DFT (r2SCAN) gives near-interfacial V_O defect containing 2 added H atoms, a-La₂O₃ on a-SiO₂ (6.0 Å into the a-SiO₂ from interface 1) (remark: one site in one model; a metastable level in HSE06; the passivant doesn't stay bonded at the defect; the defect moves or rebonds away from this site; includes a wider rearrangement of the stack; its rebonding leaves an atom further out short of a bond; an unsure charge correction; the same calculation in HSE06 missed its lab check) a (+4/+3) charge transition level above the VBM of amorphous La₂O₃ of 0.41 eV.